First-principles data

- NbWS4, Ta substituting for Nb in a sheet, 1 in 6: r2SCAN+SOC vacuum work function 6.1 eV
- AlGaInAs$_3$ in Imm2, (100) facet, 4.2 Å thick film: HSE06 calculated min. direct gap 2.157 eV
- ScGaGeSiO7 in P1, Sn substituting for Ge, 1 in 4: PBEsol (remark: doubtful: this method may have relaxed the cell to another structure than the given one) calculated largest spacing between adjacent energy levels near the Fermi level 3.492 eV, calculated E$_{LUMO}$ − E$_{HOMO}$ 3.492 eV
- TiWO$_4$ in I$\bar{4}$m2, (100) facet, 7.8 Å thick film: PET-OMAD-S (machine-learned potential) surface formation energy 1.1 J/m²